{"compound": "Mg2O8SiSnZn2", "space_group": "C2/m", "method": "PBEsol", "formation energy from the elements [eV atom⁻¹]": -2.17}
{"compound": "As2GaIn5Sb4", "space_group": "Cm", "method": "PBEsol", "formation energy from the elements [eV atom⁻¹]": -0.10}
{"compound": "SnCSi", "space_group": "P-3m1", "method": "AM05", "formation energy from the elements [eV atom⁻¹]": 0.46}
{"compound": "AuCaPbZn2", "space_group": "I4mm", "method": "optB88-vdW", "formation energy from the elements [eV atom⁻¹]": -0.37}